{"compound": "H_O in low-density a-InGaZnO4 (5.53 g/cm³)", "system": "net charge 0, bond lengths: H-Ga 1.73 Å, H-Zn 1.78/2.24 Å, closest H-O contact: 2.66 Å", "method": "DFT-r2SCAN", "remark": "a learned potential made the glass", "H Bader charge [e]": -0.45}